According to r2SCAN+rVV10, Bi₄P₆S₁₈ [P2₁/c] has an electron mass (along b) of 0.47 m_e, an electron mass (at 4° from a) of 0.63 m_e and an electron mass (at 4° from the normal to the ab plane) of 5.6 m_e. At the r2SCAN+rVV10 level, RaCl2 [Fm-3m] shows a volume of 34.8 Å³ per atom.